Calculated properties

The O atom (of those within 4 Å) whose 1s level changes most at an O vacancy (charge 0) in amorphous InGaZnO4 quenched at 270 K/ps was studied in r²SCAN ΔSCF (remark: not checked against measurements; a learned potential made the glass; some sites may ionize in a larger cell; some sites aren't minima in HSE06; some sites include a lasting rearrangement of the glass), where its O 1s XPS binding energy shift from the oxygen average of the defect-free film, mean of the 3 sites coordinated to 2 In and 2 Zn equals -0.35 eV, its O 1s XPS binding-energy shift from the element's average in the defect-free film (mean over the 4 sites 3-fold coordinated by In) equals -0.76 eV and its average O 1s binding energy shift of the 3 O atoms coordinated by 1 In, 1 Ga and 1 Zn, with respect to the O average in the defect-free film equals 0.19 eV.